- K2Ge2O3 (I2_13), carriers: both: PBEsol, with HSE06's band energies hole mobility from full matrix elements, along the best axis 160 cm²/(V s), weighted hole mobility, the mobility times the density-of-states mass to the power 3/2 30 cm²/(V s), momentum relaxation time of holes 31 fs, size of the Seebeck coefficient with 10¹⁸ holes per cm³, by that model 310 μV/K, acoustic phonons' share of the holes' resistance, to the nearest 5% 0.00 %, holes' density-of-states mass on HSE06's bands 0.33 mₑ